Calculated properties

| Formula | Case | Functional | Remark | ⁷¹Ga quadrupole coupling constant (C_Q) [MHz] | Electric-field-gradient (EFG) asymmetry η |
|---|---|---|---|---|---|
| amorphous InGaZnO4 | Ga atom (neighbours O at 1.86, 1.89, 1.94, 2.07 and 2.08 Å; nearest metal Ga at 3.05 Å; 2.65 Å from the defect) at interstitial H (charge +1; as a hydroxyl; nearest metals Ga at 2.4 Å, Ga at 2.7 Å, Zn at 2.7 Å, Ga at 2.8 Å and Ga at 3.2 Å) | LAK on r2SCAN geometries | such values missed their lab check; a learned potential made the glass; includes a lasting rearrangement of the glass; the sign means little, as η is near 1 | 30.7 | 0.93 |